When the dication [Mn(C3H4N2)2(H2O)5]²⁺ in water (pentagonal bipyramidal, sextet, ligand bound by 2 ring N, protonated at ring N ×2; ligand, in any protonation state: pyrazole) is calculated with ωB97M-V/SMD//B3LYP-D4 with no outer waters, the HOMO energy is -9.321 eV, the LUMO energy (may be a diffuse state) is 0.482 eV, the continuum solvation energy is -761.7 kJ mol⁻¹ and the electric dipole moment with respect to the center of mass is 2.38 D. We ran r2SCAN on a defect pair of Ge at the Si position and a N monovacancy (Ge_Si–V_N) in beta-Si3N4 (ground-state structure at each charge state q) (remark: not checked against measurements) and found that its lowest of the three principal elastic dipole components, charge +1, Fermi level pinned to the VBM (positive = lattice dilation) is -7.6 eV, its P_2 (principal elastic dipole components ordered P_1 ≤ P_2 ≤ P_3, positive = expansive), q = +1, E_F = E_VBM is 1.0 eV and its most positive principal value of the elastic dipole tensor for charge state +1, Fermi level pinned at the VBM (positive for an expansive defect) is 15.1 eV. When the reaction O-AlMe(OiPr)* + H2 → O-AlH(OiPr)* + CH4 (co-reactant's ligand exchange; following O-H* + AlMe2(OiPr) → O-AlMe(OiPr)* + CH4; the grafted Al is bonded to one O and one OH of the surface) on (101) surface of α-cristobalite SiO2 with 4.9 Q³ silanols per nm² (cell area 1.63 nm²) is calculated with transition-state theory on HSE06-D3(BJ)//r2SCAN+rVV10 (remark: r2SCAN+rVV10 missed its lab check on barriers), the log10 reaction rate (s⁻¹ per free site, from the gas, 1 Torr, 100 °C) is -22.5, the log10 reaction rate (s⁻¹ per free site, from the gas, 1 Torr, 200 °C) is -17.0, the log10 reaction rate (s⁻¹ per free site, from the gas, 1 Torr, 300 °C) is -13.5 and the log10 reaction rate (s⁻¹ per free site, from the gas, 1 Torr, 400 °C) is -11.0. When an orthorhombic (Pca2_1) ZrO2(111) ferroelectric capacitor with Ru(0001) electrodes at zero bias (6 cation planes thick, hcp Ru strained to fit the film, abrupt single-domain model, polarization counted from cubic fluorite, with 1/2 O added for each outermost cation at its top interface, polarized toward the top interface, at the interface that the polarization points toward) is calculated with r2SCAN+rVV10 (remark: not checked against measurements), the distance along the interface normal from the film's last cations to the 1st electrode layer is 3.05 angstrom, the corrugation of the electrode plane nearest the film is 0.16 angstrom, the total Bader charge in the interface-side half of the electrode slab is 2.96 e/nm², the average Bader charge per O atom in the film's outermost O layer is -1.22 e and the max. height of film O above the film's terminating cation layer is 1.53 angstrom. We ran ωB97M-V/SMD//B3LYP-D4 with no outer waters on [Bi(C2H3O2)(OH)(H2O)4]⁺(aq) (pentagonal pyramidal, singlet, ligand bound by 1 carboxyl O; ligand, in any protonation state: acetate) and found that its Bi partial atomic charge (IAO) is 1.77 e, its IAO charge on the acetate ligand is -0.63 e, its IAO charge per coordinated H2O (avg.) is 0.10 e, its hydroxide ligand IAO charge is -0.54 e and its IAO partial charge of the most positively charged hydrogen atom is 0.430 e. When an extra W atom in amorphous SiOₓ with x = 1.5 (mean over cells' lowest sites) is calculated with DD-PBE0 on r2SCAN geometries (remark: not checked against measurements; the glass is a bond-switching model; charge or spin leaves the guest in some cells), the (+3/+2) CTL above the VBM is 0.13 eV. We ran HISS on Hf-on-In substitutional defect near the amorphous HfO2/amorphous In3GaZn2O8 heterointerface (2.4 Å into the amorphous In3GaZn2O8 from interface 1, at a site bonded to 6 O, Fermi level at the VBM of amorphous In3GaZn2O8, against hcp Hf and tetragonal In) (remark: one site in one model; a hybrid's energy for a metal is a doubtful reference; not checked against measurements) and found that its formation energy of the defect with charge q = +1 is -8.72 eV. We ran r2SCAN on Os migration by the vacancy mechanism in TiN (Fm-3m) (on N's site, paired with a vacancy of N) and found that its QTAIM charge of Os in the ground-state configuration is -1.57 e, its magnetic moment of Os in the lowest-energy state is 0 μ_B, its ΔV_rel (ground state) is 16.0 Å3, its closest Os-Ti contact in the lowest-energy structure is 2.27 angstrom and its closest Os-N contact in the lowest-energy structure is 2.95 angstrom. When a defect pair of Ca at the Y position and N at the O position (Ca_Y–N_O) in cubic Y2O3 (No. 206) (charge -1, spin 1/2, on the Y site with 6 O at a mean 2.28 Å, about C1 symmetry, nucleus: Y with 5 O at 2.25 to 2.37 Å and 1 N at 2.30 Å, 2.3 Å from the atom with the most spin) is calculated with HSE06 (remark: the isotropic part lacks core polarization), the A_iso(⁸⁹Y) is 7.79 MHz and the Y-89 axial HFCC b (A∥ = a_iso + 2b) is -0.43 MHz. We ran PBEsol at r2SCAN's lattice on B at the C position (B_C) in 4H-SiC (No. 186) (4H polytype, charge 0, nearly C3v symmetry, atom: the defect's B, with 4 Si as neighbours) and found that its highest single-atom vibrational wavenumber in a 96-site cell with one k-point and all other atoms frozen is 754 cm⁻¹. We ran r2SCAN+rVV10 on a free-standing (001) film of 6 cation layers cut from antipolar orthorhombic (Pbca) Hf0.5Zr0.5O2 (indexed on a 10.0 × 5.2 × 5.1 Å cell, Hf and Zr in alternate planes, with 2 × (O replaced by NH) on each face per 53 Å² cell) (remark: not checked against measurements) and found that its ECoN in cation layer 1 from the surface (mean of both sides) is 5.1, its ECoN in cation layer 2 from the surface (mean of both sides) is 6.7 and its ECoN in cation layer 3 from the surface (mean of both sides) is 6.8. When gaseous TaF5(PMe3) (name: pentafluoro(trimethylphosphine)tantalum) is calculated with binary-encounter-Bethe (BEB) theory on G0W0 levels//ωB97X-D3(BJ) (remark: not checked against measurements), the electron-impact total ionization cross section (TICS) at 100 eV is 21.7 Å², the electron-impact total ionization cross section (TICS) at 200 eV is 18.5 Å², the electron-impact total ionization cross section (TICS) at 500 eV is 11.6 Å² and the electron-impact total ionization cross section (TICS) at 1000 eV is 7.20 Å². When Zn at the Sn position (Zn_Sn) in rutile SnO2 (charge +1, spin 3/2, about Cs symmetry, nucleus: Zn with 3 O at 1.94 to 1.95 Å, part of the defect, 2.36 Å from the atom with the most spin) is calculated with r2SCAN on HSE06 geometries (remark: a lower, rearranged state exists; the isotropic part lacks core polarization), the isotropic hyperfine coupling constant of ⁶⁷Zn is -7.37 MHz and the ⁶⁷Zn anisotropic hyperfine constant b (A∥ = a + 2b) is 0.89 MHz. We ran HSE06 on an added F atom (bonded to 1 Zn at 2.02 Å and 1 Hf at 2.04 Å with an angle of 122°; 0.5 Å into the amorphous HfO2 from the interface) at an O vacancy with added 2 F (charge +2; 1.5 Å into the amorphous HfO2 from the interface) in a stack of a-HfO2/a-InGa3Zn2O8 stack (remark: one small model of the interface; includes a wider rearrangement of the stack) and found that its ground-state intrinsic atomic orbital (IAO) charge on the fluorine atom is -0.60 e. When Mn-substituted 4H-SiC (P63mc, 2.78% of Si atoms replaced, dopant density 1.3×10²¹ cm⁻³) (dopants: neutral and periodic, site: quasi-cubic, neighbors: 4 C, lattice: undoped r2SCAN, site symmetry: 3m, SOC: off) is calculated with r2SCAN (remark: not checked against measurements; another form is close in energy, and other methods may prefer it), the calculated mean energy of the lowest majority-channel Mn d in-gap level relative to the valence band top is 1.30 eV, the calculated bottom of the lowest majority-spin Mn d level in the gap (above the valence band edge) is 0.89 eV, the calculated upper edge of the lowest majority-spin Mn d gap state, relative to the VBM is 1.67 eV, the occupation of the lowest Mn d gap level in the majority-spin channel is 52 % and the share on Mn of the lowest majority-spin Mn d level in the gap is 49 %. We ran binary-encounter-Bethe (BEB) theory on Hartree-Fock orbitals with an ωB97M-V threshold on gaseous VO(OEt)3 (name: triethoxooxovanadium) (remark: not checked against measurements) and found that its total electron ionization (EI) cross-section maximum is 23.7 Å² and its electron energy at the ionization cross section maximum is 87 eV.